rev-vdW-DF2 run on H2O adsorbed on Al-terminated NiAl(100) (remark: this method missed its lab check on binding energies) finished: harmonic-oscillator adsorption free energy at 10 Pa, 200 °C = 0.23 eV, harmonic-oscillator adsorption free energy at 10 Pa, 300 °C = 0.45 eV, harmonic-oscillator adsorption free energy at 10 Pa, 400 °C = 0.66 eV